Calculated properties

LAK with a full core hole on r2SCAN geometries run on InGaZnO4 in the amorphous state, O atom (of a hydroxyl; neighbours In at 2.12 Å (which has 6 O), In at 2.13 Å (6 O); H at 0.963 Å; 0.96 Å from the defect) at interstitial H (charge +1; as a hydroxyl; nearest metals In at 2.6 Å, In at 2.7 Å, Ga at 3.0 Å, Ga at 3.0 Å and Zn at 3.4 Å), broadened by 1 eV, energy scale aligned to the experimental peak of ZnO (remark: not checked against measurements; a learned potential made the glass) finished: O K-edge XAS peak cross-section (1st of 3 peaks) = 1.23 Mb, X-ray absorption cross-section σ at the 2nd of 3 O K-edge peaks = 0.97 Mb, maximum cross-section of the 3rd of 3 peaks in the O K-edge absorption spectrum = 0.58 Mb